Computed values

adsorbate-free Ge(100) with buckled Ge-Ge dimers in a p(2×2) arrangement, surface Ge atom (bonded to 3 Ge, and to P of the adsorbate; 0.7 Å below the adsorbate-free surface's top heavy atom) beside intact adsorbed PH3, areal coverage of 0.78 per square nanometer; r2SCAN ΔSCF on r2SCAN+rVV10 geometries (remark: its lab check passed, but had no case like this; a 3p hole stands in for the 3d one); binding energy E_b of the germanium 3d5/2 level with respect to the vacuum level of the surface without adsorbates (calibrated to one measured line): 34.12 eV; ΔBE(Ge 3d5/2) vs. the substrate peak: 0.32 eV; initial-state contribution to the substrate-referenced germanium 3d5/2 binding-energy shift: 0.17 eV; final-state contribution to the Ge 3d5/2 core-level shift relative to the substrate peak: 0.15 eV